Simulation summary

wurtzite GaAs [P63mc], -0.75% uniaxial strain along [0001] / GW (G₀W₀@PBE) / calculated smallest direct gap: 1.155 eV [experimental value: unstrained GaAs (sphalerite, F-43m): band gap 1.43 eV (at Γ)]
tetragonal Ca3Ga2O5Cl2 [I4/mmm], +2% uniaxial strain along [110] / SevenNet-0+D3(BJ) (machine-learned potential) / volume: 14.1 Å³ per atom
trirutile Ta2VO6 / PBE+U / energy of formation: -3.13 eV per atom
cubic PbTiO3 [Pm-3m], at 5 GPa / DFT (LDA) (remark: doubtful) / mean electron mass: 0.61 electron masses
AgCuH2O2 [P-4m2] / DFT-PBE / density: 5.481 g/cm³ / mean distance to the nearest neighbour: 1.432 Å / lattice constant a: 4.580 Å / lattice constant c: 2.967 Å / mean distance from the Ag site to its 4 nearest neighbours: 2.328 Å
rhombohedral GeSb2S4 [R3m], +0.5% uniaxial strain along [0001] / rVV10 (remark: doubtful: the gap is so narrow that the bands may be inverted) / mean electron mass: 1.55 electron masses
KLaTi2O6 [Amm2], -1% biaxial strain in the (001) plane / PBEsol+U / volume: 11.8 Å³ per atom
monoclinic InGa2AlO6 [Cm], +3% uniaxial strain along [010] / DFT-PBEsol / mean electron mass: 0.25 electron masses
orthorhombic HfWSbP [Imm2], -2.4% biaxial strain in the (001) plane / DFT-PBE / longest distance from Sb to its first shell of neighbours: 2.890 Å / strain normal to the (001) plane: 2.637 %
orthorhombic ordered InP0.25As0.75 [Pmm2], +1.2% biaxial strain in the (001) plane / DFT-PBE / lowest optical phonon at the zone centre (negative if imaginary): 47.57 cm⁻¹
cubic AlB3As4 [P-43m], -4.5% biaxial strain in the (001) plane / RPBE+D3 / volume: 15.2 Å³ per atom
tetragonal Bi2O2Se [I4/mmm] / MACE-MPA-0 (machine-learned potential) / elastic constant C44: 4.05 GPa
triclinic Na2H4NiSe2O10 [P-1], +2% biaxial strain in the (100) plane / DFT-PBEsol / largest spin moment on one atom: 1.617 μB
WS3 [P4/ncc] / DFT (r2SCAN) (remark: doubtful: it includes the strain energy of another functional's geometry) / energy relative to the P6/mmm structure: -325.3 meV/atom
Na3Li3As2 [P3m1] / RPBE / hole mass (harmonic mean over directions): 0.284 m_e
Nb5Te4 [I4/m] / LAK (remark: doubtful: it includes the strain energy of another functional's geometry) / energy of formation: -0.36 eV per atom
rhombohedral YSc5In2N8 [R3m], +3% uniaxial strain along [11-20] / DFT-PBE / hole mass (harmonic mean over directions): 0.472 m_e / energy relative to the unstrained cell: 10.05 meV/atom / uniaxial stress, positive in tension: 8.528 GPa
rhombohedral TaNBr [R3m], at 1 GPa / optB88-vdW / density of states within about 0.2 eV of the Fermi level: 0.615 states/eV per atom
cubic Na2PdAgF6 [Fm-3m] / r2SCAN+SOC / density of states within about 0.2 eV of the Fermi level: 0.383 states/eV per atom
tetragonal Sr2HfSnO6 [I4/m] / r2SCAN+rVV10 / calculated band gap: 4.88 eV
Li2TaNbO6 [Fm-3m] / revTPSS (remark: doubtful) / hole mass (harmonic mean over directions): 1.655 m_e
Sc3InN4 [C2/m] / MACE-MPA-0 (machine-learned potential) / shear modulus (Hill average): 130.4 GPa / Young's modulus (Hill average): 316.4 GPa / Poisson's ratio (Hill average): 0.214 / longitudinal speed of sound in a polycrystal: 8.144 km/s / transverse speed of sound in a polycrystal: 4.915 km/s / elastic Debye temperature: 711.4 K
PdAuSn8 [C222], +2% biaxial strain in the (001) plane / DFT (r2SCAN) (remark: doubtful) / energy relative to the unstrained cell: 5.736 meV/atom
cubic Mg3CTe [Pm-3m], +0.8% biaxial strain in the (001) plane / DFT (r2SCAN) / calculated band gap: 1.13 eV
trigonal HgGe2Br6 [P-3m1] / rVV10 / density: 5.059 g/cm³ / mean distance to the nearest neighbour: 2.869 Å / lattice constant a: 4.079 Å / lattice constant c: 18.80 Å / mean distance from the Hg site to its 6 nearest neighbours: 2.875 Å
orthorhombic NbAlCoNi [Pmmm] / PET-OMat-S (machine-learned potential) / lowest optical phonon at the zone centre (negative if imaginary): -58.14 cm⁻¹
YSc3Al2N6 [P3m1], P3m1 order with 8% unlike pairs / DFT (r2SCAN) / calculated band gap: 0.43 eV
tetragonal HfNbC2 [P4/mmm] / DFT-PBE / density: 10.32 g/cm³ / mean distance to the nearest neighbour: 2.274 Å / lattice constant a: 3.233 Å / lattice constant c: 4.549 Å / mean distance from the Hf site to its 6 nearest neighbours: 2.282 Å
tetragonal CdSn3O4 [P4mm] / DFT (LDA) / hole mass (harmonic mean over directions): 0.994 m_e
monoclinic CuGaW2O8 [P2], +1.5% biaxial strain in the (010) plane, other dimensions held / DFT-PBE / mean electron mass: 1.50 electron masses
trigonal ordered Hf0.8Zr0.2Se2 [P-3m1], -2.4% biaxial strain in the (0001) plane / rev-vdW-DF2 / volume: 24.2 Å³ per atom
orthorhombic HfZrV2Si2Ge2 [Pmm2], -2.25% uniaxial strain along [001] / PET-OMAD-S (machine-learned potential) / volume: 15.8 Å³ per atom